gaseous Sb(NH2)⁺, doublet, cation of: amidoantimony | ωB97X-D3(BJ) | Sb-N distance: 1.915 Å
gaseous Sb(NH2)2⁻, singlet, anion of: diamidoantimony | ωB97X-D3(BJ) | Sb-N distance (center to ligand): 2.106 Å | N-Sb-N angle: 100 degrees